DFT results

- 4H-carborundum (space group #186), F incorporated on the C sublattice (F_{C}), 4H polytype, hexagonal (h) C site, charge +1, F relaxed off the site, no free-carrier scattering, 1e20 defects/cm³, 300 K, relaxation-time approximation: r2SCAN + T-matrix and Boltzmann transport (remark: this method missed its lab check on dopants that give free carriers; the defect's scattering is probably a little low) vibrational frequency below which modes carry 50% of the phonon heat flux 2.4 THz, phonon mean free path (MFP) at which cumulative κ reaches 50% of the total 2100 nm
- diamond (carbon), Na on a lattice site (Na_{C}), neutral, 3 unpaired electrons, 1e20 defects/cm³, 300 K, relaxation-time approximation: PBEsol (partly with r2SCAN force constants) + T-matrix and Boltzmann transport (remark: the same calculation in r2SCAN missed its lab check; leaves out scattering by the defect's spin or reorientation; from a small supercell, whose images affect the defect strongly; rough, as a distortion around the defect is nearly unstable) vibrational frequency below which modes carry 50% of the phonon heat flux 11 THz, phonon mean free path (MFP) at which cumulative κ reaches 50% of the total 220 nm